atomic I adlayer on Si-terminated hexagonal MoSi2(10-11), 1.07 nm² cell by optB88-vdW//rev-vdW-DF2 (remark: not checked against measurements; the surface itself rearranges) -> integral formation energy per adsorbate at 0.9 nm⁻², referred to gaseous I2 -1.56 eV, integral formation energy per adsorbate at 1.9 nm⁻², referred to gaseous I2 -1.46 eV, integral formation energy per adsorbate at 2.8 nm⁻², referred to gaseous I2 -1.39 eV, integral formation energy per adsorbate at 3.7 nm⁻², referred to gaseous I2 -1.37 eV, integral formation energy per adsorbate at 4.7 nm⁻², referred to gaseous I2 -1.33 eV, integral formation energy per adsorbate at 6.6 nm⁻², referred to gaseous I2 -1.23 eV
surface-bound CN on the (321) facet of molybdenum, 1.11 nm² cell by optB88-vdW//rev-vdW-DF2 (remark: the surface itself rearranges; a forced packing, past saturation) -> average formation energy ΔE_form per adsorbed species at 11.7 adsorbates/nm², with gaseous CH4, NH3 and H2 as references 1.40 eV, average formation energy ΔE_form per adsorbed species at 12.6 adsorbates/nm², with gaseous CH4, NH3 and H2 as references 1.58 eV